Relaxed structures from a DFT study of interstitial F at the In core of the 90° Shockley partial in InP (F-43m)

They can include metastable forms and reference structures, such as a clean host or a free molecule. Learned potentials proposed many of the starting structures, and made any amorphous part.

The defect in the dipole's cell (FIn288P288, net moment 1 μB), relaxed in r2SCAN:
577
Lattice="20.4103 -20.5032 0.021 22.9027 20.5032 -0.0398 0 0 16.707" pbc="T T T"
P 21.22 -17.517 0.02
In 23.609 -16.649 0.022
P 16.277 -14.088 0.018
P 23.51 -14.093 0.009
In 18.695 -13.236 0.015
P 11.415 -10.664 0.027
P 18.673 -10.675 0.009
In 21.087 -9.822 0.005
P 21.135 -7.261 0.003
In 8.948 -6.374 0.017
In 16.334 -6.398 0.001
In 30.705 -6.431 0.011
P 30.784 -3.868 -0.009
P 37.688 -3.921 -0.002
P 8.853 -3.811 0.011
In 3.964 -2.991 0.017
In 18.932 -2.986 -0.002
P 19.377 -0.454 0
In 1.118 0.433 0.038
In 8.203 0.469 0.019
P 36.88 2.938 0.007
P 22.079 2.995 -0.013
P 15.018 3.111 -0.006
In 17.396 3.909 -0.001
In 39.29 3.854 -0.012
P 17.447 6.45 0.002
P 24.603 6.424 -0.01
P 31.884 6.359 0.032
In 19.839 7.291 -0.007
In 27.024 7.267 -0.005
In 34.306 7.252 -0.001
P 12.652 9.797 -0.018
P 19.84 9.84 0
P 27.054 9.829 -0.007
In 15.046 10.638 0.025
In 22.238 10.694 -0.008
In 29.473 10.683 0.006
P 22.182 13.249 -0.008
P 29.438 13.248 -0.014
In 17.39 14.038 -0.006
In 24.585 14.099 -0.015
P 24.457 16.655 -0.024
In 19.635 17.497 -0.02
P 3.535 -0.451 0.099
In 31.877 3.775 0.092
P 15.004 13.182 0.073
In 14.567 0.6 0.214
In 33.19 -3.084 0.256
P 33.934 -0.615 0.868
In 12.084 0.591 1.521
P 35.989 -0.622 1.761
P 12.762 -3.729 1.948
In 12.674 -6.31 2.04
P 30.029 -0.499 1.967
In 25.393 0.445 1.978
P 11.441 3.035 2.037
In 9.067 7.29 2.039
P 17.622 -17.505 2.108
In 20.028 -16.646 2.109
P 19.909 -14.092 2.1
P 27.085 -14.052 2.072
In 15.024 -13.268 2.107
In 22.312 -13.238 2.097
P 15.033 -10.686 2.1
P 22.283 -10.682 2.09
P 29.449 -10.677 2.077
In 31.861 -9.896 2.085
In 10.213 -9.765 2.12
In 17.459 -9.826 2.099
In 24.681 -9.817 2.09
P 31.843 -7.363 2.083
P 17.515 -7.258 2.103
P 24.718 -7.265 2.083
P 10.229 -7.175 2.104
In 19.942 -6.405 2.093
In 27.12 -6.424 2.077
P 27.223 -3.867 2.061
P 5.228 -3.816 2.115
P 20.098 -3.845 2.097
In 36.509 -3.133 2.103
In 22.523 -2.967 2.073
In 29.62 -3.04 2.071
In 7.649 -2.913 2.139
In 15.289 -2.931 2.064
P 15.918 -0.443 2.127
P 22.951 -0.428 2.054
In 4.803 0.437 2.14
In 18.292 0.431 2.11
In 40.836 0.447 2.07
P 4.396 2.98 2.077
P 18.518 2.987 2.086
P 25.714 2.992 2.054
In 35.541 3.715 2.085
In 28.171 3.821 2.059
In 6.751 3.909 2.053
In 20.911 3.861 2.082
In 13.803 3.951 2.058
P 35.504 6.317 2.075
P 21.008 6.418 2.084
P 28.245 6.391 2.075
P 13.848 6.48 2.085
In 30.679 7.238 2.124
In 16.255 7.271 2.092
In 23.411 7.283 2.082
P 16.246 9.813 2.109
P 23.438 9.841 2.084
P 30.705 9.822 2.094
In 18.636 10.672 2.092
In 25.849 10.697 2.083
P 18.579 13.222 2.096
P 25.813 13.259 2.078
In 20.966 14.089 2.081
In 28.228 14.124 2.082
P 20.831 16.643 2.071
In 23.217 17.509 2.06
P 22.834 20.056 2.063
In 34.225 -6.538 2.21
P 7.265 -0.366 2.225
P 33.029 2.882 2.232
P 34.161 -4.005 2.38
In 32.338 0.406 2.596
P 12.342 -0.43 3.889
In 28.828 0.422 4.012
In 37.056 0.417 4.038
P 30.632 -4.077 4.142
In 26.087 -2.99 4.147
In 11.643 -2.894 4.1
P 26.442 -0.444 4.116
P 39.542 -0.44 4.076
P 14.935 2.973 4.126
P 7.886 3.103 4.148
In 39.275 3.836 4.145
In 10.273 3.946 4.129
In 24.515 3.856 4.149
P 10.262 6.482 4.125
In 19.619 17.525 4.147
P 21.226 -17.518 4.193
In 23.622 -16.658 4.19
P 16.269 -14.105 4.19
P 23.504 -14.105 4.183
In 18.687 -13.248 4.186
In 25.896 -13.246 4.177
P 11.419 -10.681 4.198
P 18.672 -10.688 4.182
P 25.85 -10.697 4.175
In 28.248 -9.872 4.17
In 13.832 -9.773 4.181
In 21.085 -9.832 4.178
P 21.136 -7.274 4.175
P 28.243 -7.334 4.169
P 13.86 -7.186 4.162
In 30.657 -6.597 4.177
In 16.311 -6.368 4.187
In 23.541 -6.404 4.169
In 9.028 -6.242 4.196
P 37.682 -3.894 4.216
P 16.433 -3.803 4.196
P 23.68 -3.849 4.159
P 9.065 -3.631 4.197
In 3.931 -2.991 4.188
In 18.902 -2.965 4.179
P 3.537 -0.446 4.165
P 19.369 -0.434 4.235
In 1.125 0.433 4.162
In 14.739 0.402 4.209
In 21.8 0.439 4.172
P 29.358 2.943 4.169
P 22.095 2.99 4.162
P 36.84 2.967 4.159
In 17.324 3.838 4.165
P 17.413 6.395 4.179
P 24.62 6.419 4.161
P 31.877 6.354 4.234
In 34.309 7.232 4.17
In 12.659 7.293 4.171
In 19.808 7.259 4.172
In 27.041 7.276 4.162
P 12.642 9.827 4.171
P 19.825 9.814 4.178
P 27.081 9.847 4.165
In 15.052 10.618 4.206
In 22.222 10.681 4.172
In 29.503 10.727 4.175
P 22.169 13.237 4.17
P 29.509 13.311 4.161
In 17.384 14.057 4.19
In 24.571 14.092 4.162
P 24.433 16.648 4.152
In 31.852 3.773 4.315
P 15.02 13.152 4.254
In 8.376 0.585 4.369
In 32.921 -3.13 4.455
P 32.229 -0.641 5.043
In 10.852 0.586 5.672
P 30.166 -0.65 5.911
P 27.175 -3.906 6.247
In 29.57 -3.142 6.217
P 36.086 -0.481 6.185
In 40.777 0.429 6.172
In 25.366 0.456 6.235
P 11.443 3.035 6.184
P 25.697 3.001 6.246
In 20.902 3.845 6.246
In 28.14 3.848 6.235
In 13.834 3.862 6.227
P 13.841 6.415 6.24
In 9.066 7.278 6.224
In 23.409 7.267 6.248
P 25.799 13.238 6.246
In 28.213 14.097 6.242
P 20.817 16.654 6.239
In 23.203 17.519 6.234
P 22.813 20.067 6.185
P 17.589 -17.517 6.276
In 20.002 -16.662 6.274
P 19.894 -14.104 6.276
P 27.082 -14.066 6.276
In 22.3 -13.25 6.27
In 15.064 -13.229 6.281
P 15.049 -10.659 6.265
P 22.271 -10.693 6.27
P 29.448 -10.684 6.26
In 31.853 -9.879 6.284
In 10.217 -9.774 6.286
In 17.474 -9.818 6.269
In 24.669 -9.831 6.26
P 17.527 -7.258 6.26
P 24.698 -7.28 6.261
P 31.837 -7.345 6.29
P 10.231 -7.183 6.279
In 27.103 -6.458 6.261
In 19.951 -6.406 6.262
In 12.669 -6.303 6.272
P 5.198 -3.851 6.262
P 20.105 -3.851 6.255
P 12.741 -3.716 6.281
In 22.529 -2.977 6.253
In 36.475 -3.022 6.288
In 7.605 -2.926 6.258
In 15.251 -2.916 6.305
P 6.988 -0.435 6.282
P 22.96 -0.44 6.253
In 4.619 0.428 6.283
In 18.138 0.434 6.311
P 4.382 2.984 6.263
P 18.495 2.979 6.255
In 35.627 3.829 6.291
In 6.752 3.892 6.255
P 21.003 6.404 6.256
P 28.237 6.41 6.258
P 35.552 6.397 6.261
In 16.235 7.253 6.269
In 30.669 7.26 6.304
P 16.239 9.799 6.294
P 23.433 9.826 6.255
P 30.702 9.836 6.27
In 18.629 10.662 6.266
In 25.845 10.678 6.252
P 18.578 13.212 6.273
In 20.958 14.098 6.253
In 34.228 -6.524 6.354
P 15.677 -0.381 6.427
P 33.203 2.943 6.402
P 34.166 -3.992 6.459
In 33.74 0.443 6.791
P 10.579 -0.427 8.063
P 26.646 -0.438 8.246
In 29.144 0.422 8.163
In 25.884 -13.205 8.344
In 28.27 -9.84 8.35
P 13.892 -7.229 8.337
P 30.729 -3.91 8.342
P 16.487 -3.846 8.348
P 23.69 -3.839 8.344
In 26.1 -2.963 8.333
In 11.266 -2.904 8.267
P 19.386 -0.456 8.338
P 39.716 -0.446 8.309
In 1.057 0.426 8.338
In 8.186 0.428 8.337
In 21.787 0.443 8.323
In 37.295 0.372 8.278
P 7.94 2.993 8.323
P 22.082 2.992 8.339
P 29.4 2.968 8.299
P 15.015 3.102 8.335
In 39.274 3.842 8.341
In 10.301 3.904 8.272
In 17.391 3.905 8.346
In 24.501 3.864 8.334
P 10.259 6.443 8.305
P 24.604 6.419 8.343
In 12.663 7.254 8.325
In 19.835 7.288 8.346
In 27.027 7.261 8.349
P 12.649 9.791 8.336
P 27.054 9.823 8.346
In 22.233 10.692 8.342
P 22.173 13.247 8.339
P 29.437 13.242 8.34
In 24.575 14.095 8.333
P 24.44 16.65 8.318
In 19.612 17.504 8.334
P 21.204 -17.521 8.363
In 23.596 -16.654 8.357
P 16.274 -14.097 8.372
P 23.502 -14.099 8.358
In 18.69 -13.241 8.368
P 11.416 -10.672 8.38
P 18.67 -10.679 8.363
P 25.863 -10.661 8.351
In 13.84 -9.802 8.361
In 21.083 -9.825 8.358
P 21.132 -7.264 8.357
P 28.283 -7.291 8.352
In 30.681 -6.459 8.368
In 8.948 -6.376 8.367
In 16.334 -6.4 8.354
In 23.542 -6.399 8.352
P 37.662 -3.9 8.37
P 8.849 -3.817 8.358
In 3.947 -3.002 8.355
In 18.934 -2.987 8.35
P 3.467 -0.468 8.357
P 36.868 2.93 8.359
P 17.444 6.446 8.357
P 31.885 6.357 8.389
In 34.31 7.242 8.357
P 19.836 9.837 8.355
In 15.041 10.639 8.38
In 29.473 10.677 8.361
P 14.996 13.182 8.432
In 17.373 14.059 8.355
In 31.88 3.773 8.453
In 33.107 -3.066 8.582
In 14.567 0.589 8.557
P 33.814 -0.652 9.114
In 12.083 0.596 9.845
P 12.75 -3.709 10.29
P 35.97 -0.536 10.251
In 25.401 0.441 10.334
P 11.456 3.035 10.35
P 27.078 -14.056 10.422
In 22.308 -13.241 10.446
P 22.28 -10.686 10.444
P 29.452 -10.697 10.434
In 31.86 -9.897 10.438
In 24.677 -9.821 10.441
P 31.846 -7.364 10.437
P 24.712 -7.269 10.438
In 19.942 -6.405 10.447
In 27.113 -6.428 10.434
In 12.67 -6.295 10.39
P 27.212 -3.872 10.423
In 22.525 -2.967 10.429
In 29.608 -3.045 10.43
In 15.287 -2.935 10.415
P 15.955 -0.454 10.449
P 30.004 -0.504 10.352
P 7.083 -0.438 10.449
P 22.955 -0.428 10.407
In 4.648 0.421 10.41
In 40.845 0.436 10.417
P 4.375 2.977 10.422
P 18.52 2.989 10.435
P 25.717 2.99 10.409
In 28.176 3.815 10.414
In 6.731 3.909 10.363
In 20.913 3.86 10.432
In 13.818 3.951 10.4
P 35.507 6.305 10.433
P 21.009 6.416 10.435
P 28.248 6.387 10.43
P 13.846 6.479 10.435
In 9.071 7.266 10.395
In 16.252 7.274 10.445
In 23.41 7.28 10.433
P 23.434 9.837 10.434
P 30.706 9.818 10.449
In 18.632 10.676 10.443
In 25.844 10.689 10.433
P 18.575 13.225 10.444
P 25.8 13.25 10.426
In 20.962 14.09 10.43
In 28.214 14.106 10.43
P 20.828 16.641 10.415
In 23.212 17.507 10.406
P 22.846 20.055 10.403
P 17.613 -17.514 10.459
In 20.016 -16.652 10.457
P 19.907 -14.097 10.453
In 15.024 -13.273 10.463
P 15.034 -10.689 10.454
In 10.215 -9.768 10.472
In 17.459 -9.826 10.454
P 17.515 -7.258 10.457
P 10.23 -7.177 10.455
P 5.2 -3.837 10.461
P 20.099 -3.844 10.451
In 7.626 -2.967 10.482
In 36.5 -3.027 10.468
In 18.32 0.433 10.452
In 35.557 3.694 10.46
In 30.683 7.232 10.483
P 16.243 9.815 10.463
In 34.22 -6.503 10.562
P 33.039 2.864 10.586
P 34.159 -3.972 10.701
In 32.343 0.378 10.91
P 12.438 -0.435 12.245
In 37.208 0.414 12.347
In 28.821 0.427 12.388
In 10.312 3.872 12.447
P 21.217 -17.522 12.545
In 23.608 -16.657 12.539
P 16.281 -14.098 12.544
P 23.5 -14.105 12.536
In 18.695 -13.243 12.54
In 25.889 -13.242 12.524
P 18.676 -10.683 12.536
P 25.852 -10.695 12.527
In 28.252 -9.874 12.521
In 13.832 -9.77 12.531
In 21.088 -9.829 12.533
P 21.137 -7.271 12.53
P 28.248 -7.335 12.522
P 13.859 -7.182 12.509
In 30.66 -6.589 12.528
In 16.311 -6.367 12.541
In 23.541 -6.402 12.524
In 9.026 -6.247 12.545
P 30.643 -4.07 12.499
P 37.7 -3.885 12.545
P 16.433 -3.801 12.547
P 23.681 -3.847 12.518
P 9.066 -3.63 12.538
In 3.925 -2.997 12.541
In 18.903 -2.963 12.531
In 26.088 -2.988 12.51
In 11.648 -2.881 12.455
P 3.532 -0.448 12.53
P 26.437 -0.442 12.482
P 39.678 -0.439 12.493
In 1.12 0.429 12.518
In 14.831 0.405 12.534
In 21.803 0.44 12.525
P 29.361 2.945 12.529
P 14.946 2.98 12.478
P 22.095 2.991 12.515
P 36.868 2.967 12.536
P 7.87 3.163 12.507
In 17.336 3.845 12.517
In 39.286 3.842 12.506
In 24.515 3.857 12.5
P 10.255 6.424 12.482
P 17.417 6.4 12.531
P 24.62 6.42 12.513
In 34.312 7.23 12.521
In 12.646 7.28 12.52
In 19.812 7.261 12.523
In 27.041 7.277 12.513
P 12.637 9.817 12.524
P 19.826 9.814 12.526
P 27.08 9.848 12.516
In 22.223 10.681 12.522
In 29.502 10.727 12.528
P 22.168 13.236 12.518
P 29.505 13.311 12.513
In 17.385 14.069 12.536
In 24.569 14.09 12.513
P 24.429 16.646 12.501
In 19.647 17.525 12.506
P 11.42 -10.681 12.552
P 19.372 -0.432 12.59
In 7.717 0.67 12.6
P 31.883 6.34 12.592
In 15.045 10.625 12.556
P 15.019 13.162 12.6
In 31.865 3.752 12.668
In 32.937 -3.12 12.789
F 9.68 0.16 13.036
P 32.265 -0.631 13.426
P 30.192 -0.634 14.277
In 11.378 0.572 14.287
P 36.173 -0.479 14.495
P 17.608 -17.513 14.639
In 20.016 -16.654 14.636
P 19.903 -14.097 14.632
P 27.077 -14.042 14.631
In 15.069 -13.223 14.63
In 22.307 -13.245 14.627
P 15.051 -10.653 14.616
P 22.277 -10.688 14.624
P 29.455 -10.688 14.61
In 31.857 -9.871 14.636
In 10.216 -9.771 14.637
In 17.476 -9.814 14.622
In 24.674 -9.824 14.613
P 17.528 -7.254 14.614
P 24.707 -7.273 14.614
P 31.847 -7.335 14.641
P 10.229 -7.179 14.632
In 19.951 -6.403 14.616
In 27.111 -6.448 14.612
In 12.671 -6.309 14.623
P 27.197 -3.896 14.605
P 5.203 -3.844 14.618
P 20.103 -3.848 14.609
P 12.747 -3.719 14.63
In 29.594 -3.124 14.572
In 22.526 -2.975 14.608
In 36.513 -3.025 14.622
In 7.623 -2.948 14.599
P 22.95 -0.437 14.613
In 40.88 0.44 14.559
In 25.353 0.462 14.592
P 4.373 2.986 14.617
P 18.497 2.984 14.611
P 25.695 3.006 14.601
P 11.457 3.079 14.565
In 20.904 3.848 14.6
In 35.65 3.846 14.638
In 6.729 3.925 14.641
In 13.87 3.886 14.585
In 28.136 3.857 14.587
P 13.845 6.43 14.592
P 21.005 6.408 14.609
P 28.235 6.418 14.611
P 35.555 6.409 14.618
In 9.073 7.271 14.574
In 16.243 7.261 14.62
In 23.41 7.27 14.601
P 16.242 9.805 14.642
P 23.434 9.83 14.608
P 30.701 9.838 14.623
In 18.635 10.662 14.615
In 25.846 10.681 14.604
P 18.587 13.21 14.614
P 25.8 13.243 14.599
In 20.969 14.092 14.609
In 28.213 14.101 14.595
P 20.839 16.646 14.597
In 23.223 17.516 14.597
P 22.896 20.069 14.587
In 34.238 -6.513 14.705
In 15.258 -2.91 14.658
P 6.957 -0.449 14.71
In 4.568 0.427 14.681
In 18.15 0.438 14.672
In 30.67 7.26 14.652
P 34.193 -3.972 14.804
P 15.688 -0.373 14.787
P 33.23 2.933 14.77
In 33.872 0.449 15.122
P 10.581 -0.466 16.462
In 29.128 0.434 16.507
In 37.362 0.4 16.549
In 11.286 -2.954 16.634
P 26.637 -0.432 16.598
P 29.396 2.976 16.65
In 25.888 -13.189 16.711
P 25.872 -10.645 16.704
In 13.841 -9.803 16.712
In 28.28 -9.821 16.695
P 28.305 -7.269 16.701
P 13.893 -7.231 16.688
In 23.545 -6.397 16.704
P 16.486 -3.843 16.703
P 23.693 -3.837 16.697
In 26.102 -2.96 16.682
P 39.754 -0.45 16.663
In 21.777 0.447 16.683
P 7.941 3.021 16.683
In 10.305 3.92 16.678
In 24.498 3.869 16.687
P 10.264 6.456 16.663
In 12.669 7.261 16.685
